Calculated properties

At the optPBE-vdW level, PtPdCd [C2/m] (on the lattice of PtPdIn) shows a computed VBM–CBM gap of 0.00 eV.
According to HSE06, CdLiCsTe₂ [I4̄m2, No. 119] has an E_f of -1.03 eV atom⁻¹.